DFT results

At the r2SCAN level, dinickel trisulfide (space group R-3c) (remark: The state that began with all its spins parallel has lost its moments, and lies 9.3 meV per spin above this order in r2SCAN, which is far less than parallel spins do in the model. So its spins don't follow the model, and none of these values can be relied on) shows a Néel point of 84 K, a T_MFA of 126 K and an asymptotic Curie temperature of -72 K.

According to r2SCAN, YFeAl5 (space group P4/mmm) has a Néel point of 791 K, a T_MFA of 979 K, a fastest spin-wave speed of 210 km/s and a lowest magnon velocity of 140 km/s.

According to r2SCAN, Mg11Mn2O13 (space group Immm) has a Néel point of 118 K, a T_MFA of 272 K, an asymptotic Curie temperature of -269 K, a bandwidth of the spin-wave dispersion of 29 meV and a fastest spin-wave speed of 13 km/s.

According to r2SCAN, CsTc2F11 (space group Ibam) has a Néel point of 5.3 K.

At the r2SCAN+U level, Eu2Ge2Se5 (space group P2_1/c) shows a Néel point of 7.3 K, a T_MFA of 11 K, an asymptotic Curie temperature of -7.8 K, a bandwidth of the spin-wave dispersion of 0.99 meV, a fastest spin-wave speed of 0.38 km/s and a lowest magnon velocity of 0.31 km/s.

At the r2SCAN level, ordered Hf1.5Zr0.5Mn (space group P4/mmm) shows a Néel point of 928 K, a T_MFA of 1160 K, an asymptotic Curie temperature of 810 K and a lowest magnon velocity of 23 km/s.

According to r2SCAN, V6FePt (space group Pm-3) has a Néel point of 158 K and a T_MFA of 233 K.

According to r2SCAN, Bi3MnO7 (space group Pm) has a Néel point of 43 K, a T_MFA of 67 K, an asymptotic Curie temperature of -4.7 K and a bandwidth of the spin-wave dispersion of 17 meV.

According to r2SCAN, Sr2SnRuO6 (space group Fm-3m) has a Néel point of 20 K.

At the r2SCAN level, Sc5Al3 (space group I4/mmm) shows a Néel point of 183 K, a T_MFA of 363 K, an asymptotic Curie temperature of 246 K, a bandwidth of the spin-wave dispersion of 649 meV and a fastest spin-wave speed of 29 km/s.

According to r2SCAN+U+rVV10, Mn(NH3)2Cl2 (space group C2/m) has a Néel point of 9.8 K, an asymptotic Curie temperature of -18 K, a fastest spin-wave speed of 0.82 km/s and a lowest magnon velocity of 0.61 km/s. When Mn(NH3)2Cl2 (Cmmm) is measured, the Curie-Weiss temperature is -1 K (Curie-Weiss fit above 1.8 K).

At the r2SCAN level, Ba3Rh2O7 (space group I4/mmm) shows a Néel point of 151 K.

At the r2SCAN level, Tc2O3Br4 (space group C2/m) shows a Néel point of 178 K and an asymptotic Curie temperature of -31 K.

According to r2SCAN, Zr2WCo3 (space group R-3m) has a Néel point of 334 K and an asymptotic Curie temperature of 194 K.

At the r2SCAN level, Ti2RhAu (space group P4/mmm) shows a Néel point of 170 K, an asymptotic Curie temperature of 195 K and a fastest spin-wave speed of 18 km/s.

At the r2SCAN level, Ti2Ni (space group I4/mcm) (remark: The state that began with all its spins parallel has lost its moments, and lies 22 meV per spin above this order in r2SCAN, which is far less than parallel spins do in the model. So its spins don't follow the model, and none of these values can be relied on) shows a Néel point of 419 K, an asymptotic Curie temperature of -20 K and a fastest spin-wave speed of 68 km/s.

At the r2SCAN level, CuMnPdO4 (space group Imma) shows a Néel point of 73 K, a T_MFA of 166 K, an asymptotic Curie temperature of -137 K, a bandwidth of the spin-wave dispersion of 26 meV, a fastest spin-wave speed of 9.0 km/s and a lowest magnon velocity of 1.6 km/s.

At the r2SCAN level, YSc2Sb (space group Cmcm) shows a Néel point of 182 K, a T_MFA of 341 K and a bandwidth of the spin-wave dispersion of 333 meV.

At the r2SCAN+U+rVV10 level, Mn2PdO6 (space group C2/m) shows a Néel point of 46 K, an asymptotic Curie temperature of 72 K and a lowest magnon velocity of 0.33 km/s.

At the r2SCAN level, Ti2VAl3 (space group Cmmm) shows a Néel point of 732 K, a bandwidth of the spin-wave dispersion of 488 meV and a fastest spin-wave speed of 250 km/s.

According to r2SCAN, Sc3TiCu4 (space group P4/mmm) has a Néel point of 178 K, a T_MFA of 230 K and an asymptotic Curie temperature of 176 K.

According to r2SCAN+U+rVV10, Rb2MnBrCl5 (space group I4mm) has a Néel point of 11 K, a T_MFA of 16 K, a bandwidth of the spin-wave dispersion of 3.4 meV, a fastest spin-wave speed of 2.5 km/s and a lowest magnon velocity of 1.2 km/s.

At the r2SCAN+rVV10 level, ZnMnIn4S8 (space group Cm) shows a Néel point of 7.7 K, a T_MFA of 23 K, an asymptotic Curie temperature of -51 K and a bandwidth of the spin-wave dispersion of 3.0 meV.

At the r2SCAN level, LuCoSi (space group Pnma) (remark: The state that began with all its spins parallel has moments of quite other sizes, and lies 19 meV per spin above this order in r2SCAN, which is far less than in the model. So its spins don't follow the model, and none of these values can be relied on) shows a Néel point of 131 K.